First-principles data

solid C4H10BCl3O (SMILES CC[O+](CC)[B-](Cl)(Cl)Cl), molecular crystal, space group Pbcn, 8 formula units per primitive cell by r2SCAN+rVV10//rev-vdW-DF2 (remark: the same calculation in rev-vdW-DF2 missed its lab check on differences between like compounds) -> sublimation energy at 0 K without ZPE 100.7 kJ/mol, enthalpy of sublimation at 298 K 95.9 kJ/mol
solid phase of Bi(O2CCF3)3, molecules joined by long bonds, space group P21/c, 4 formula units per primitive cell by rev-vdW-DF2 (remark: this method missed its lab check on differences between like compounds; this functional's sublimation energies depend on the pseudopotentials) -> sublimation energy at 0 K without ZPE 155.8 kJ/mol, enthalpy of sublimation at 298 K 150.2 kJ/mol, energy required to separate the crystal into isolated molecules frozen at their crystal geometry 321.7 kJ/mol, monomer relaxation energy E(optimized) − E(crystal geometry) -166.0 kJ/mol
solid Cd(C6H12N2)(Me)2 (C6H12N2 has SMILES C1CN2CCN1CC2), molecular solid, orthorhombic Pnma, 4 formula units per unit cell by PBE0-D4//rev-vdW-DF2 (remark: the same calculation in rev-vdW-DF2 missed its lab check on differences between like compounds) -> sublimation energy at 0 K without ZPE 105.0 kJ/mol, enthalpy of sublimation at 298 K 99.8 kJ/mol, dispersion component (D4) of the static energy of sublimation 90.0 kJ/mol
sublimation Ga3(CH2SiMe3)6(N3)3(s) → Ga3(CH2SiMe3)6(N3)3(g) (CH2SiMe3 has SMILES C[Si](C)(C)[CH2-]), molecular solid, space group: P-1, formula units per primitive cell: 2 by PBE0-D4//rev-vdW-DF2 (remark: the same calculation in rev-vdW-DF2 missed its lab check on differences between like compounds) -> sublimation energy at 0 K without ZPE 158.1 kJ/mol, estimated sublimation enthalpy ΔH_sub at 298 K (static ΔE_sub − 2RT) 153.1 kJ/mol, dispersion component (D4) of the static energy of sublimation 186.2 kJ/mol
solid Pt(C11H21N2)(allyl) (C11H21N2 has SMILES CC(=CC(C)=NC(C)C)[N-]C(C)C), hypothetical molecular crystal isostructural with its palladium counterpart, space group P21/c, 4 formula units per primitive cell by r2SCAN+rVV10//rev-vdW-DF2 (remark: the same calculation in rev-vdW-DF2 missed its lab check on differences between like compounds) -> sublimation energy at 0 K without ZPE 126.5 kJ/mol, estimated sublimation enthalpy ΔH_sub at 298 K (static ΔE_sub − 2RT) 121.6 kJ/mol
solid Fe(C14H15)(C5Me5) (C14H15 has SMILES Cc1c2c(c(C)[c-]3cccc13)CCC2), molecular solid, space group: P-1, formula units per primitive cell: 2 by r2SCAN+rVV10//rev-vdW-DF2 (remark: the same calculation in rev-vdW-DF2 missed its lab check on differences between like compounds) -> sublimation energy at 0 K without ZPE 142.2 kJ/mol, enthalpy of sublimation at 298 K 137.7 kJ/mol
solid Cr(C10H12O2)(CO)3 (C10H12O2 has SMILES CC1(c2ccccc2)OCCO1), molecular solid, space group: P-1, formula units per primitive cell: 2 by r2SCAN+rVV10//rev-vdW-DF2 (remark: the same calculation in rev-vdW-DF2 missed its lab check on differences between like compounds) -> sublimation energy at 0 K without ZPE 129.8 kJ/mol, enthalpy of sublimation at 298 K 123.5 kJ/mol
sublimation 1/2 Ti2(dmap)2(OiPr)6(s) → TiC14H33NO4(g), hypothetical molecular crystal built by substitution in the Zr analogue's structure, P-1, 2 f.u. in the primitive cell, crystallographic disorder replaced by an ordered arrangement by r2SCAN-D4//rev-vdW-DF2 (remark: the same calculation in rev-vdW-DF2 missed its lab check on differences between like compounds; the molecule's bonding changes as it leaves the crystal) -> sublimation energy at 0 K without ZPE 82.4 kJ/mol, estimated sublimation enthalpy ΔH_sub at 298 K (static ΔE_sub − 2RT) 77.4 kJ/mol
solid C4N4S4Si (SMILES S=C=N[Si](N=C=S)(N=C=S)N=C=S), molecular solid, space group: I41/a, formula units per primitive cell: 8 by PBE0-D4//rev-vdW-DF2 (remark: the same calculation in rev-vdW-DF2 missed its lab check on differences between like compounds) -> sublimation energy at 0 K without ZPE 122.6 kJ/mol, enthalpy of sublimation at 298 K 118.4 kJ/mol, dispersion component (D4) of the static energy of sublimation 132.1 kJ/mol
solid Y(C11H24N3)(C5H5)2 (C11H24N3 has SMILES CC(C)[N-]C(=NC(C)(C)C)NC(C)C), molecular crystal, space group Pbca, 8 formula units per primitive cell, hypothetical packing copied from the Er analogue by r2SCAN-D4//rev-vdW-DF2 (remark: the same calculation in rev-vdW-DF2 missed its lab check on differences between like compounds) -> sublimation energy at 0 K without ZPE 119.7 kJ/mol, estimated sublimation enthalpy ΔH_sub at 298 K (static ΔE_sub − 2RT) 114.8 kJ/mol, dispersion component (D4) of the static energy of sublimation 79.0 kJ/mol
solid Fe(C15H23Si2)2 (C15H23Si2 has SMILES C[Si](C)(C)c1cc([Si](C)(C)C)[c-]2ccccc12), molecular solid, space group: P21/c, formula units per primitive cell: 4 by PBE0-D4//rev-vdW-DF2 (remark: the same calculation in rev-vdW-DF2 missed its lab check on differences between like compounds) -> sublimation energy at 0 K without ZPE 132.3 kJ/mol, estimated sublimation enthalpy ΔH_sub at 298 K (static ΔE_sub − 2RT) 127.4 kJ/mol, dispersion component (D4) of the static energy of sublimation 158.9 kJ/mol